Calculations on Cu2MgS2Se2Ti (space group Fmm2) with r2SCAN yield a calculated Eg (direct) of 0.902 eV. Calculations on InMnNO (space group Pmc2_1) with r2SCAN (remark: not the ground state) yield a ΔEf of -0.89 eV per atom. With WC, we obtain for CsH2I (space group Pmmn) a calculated Eg of 4.29 eV. Calculations on HfNiP (space group P-6m2) with rSCAN yield a ΔEf of -1.18 eV per atom.